Calculated properties

Compound; Space group; Theory; Mean radius of the first coordination shell around the niobium site [Å]
Nb5Rh; C2/m; r2SCAN; 2.982
Co2Nb3Ge4; C2/m; PBEsol; 2.811
Nb3AsS6; P2_1/m; rev-vdW-DF2; 2.529
CoNb2Si2; C2/m; r2SCAN; 2.713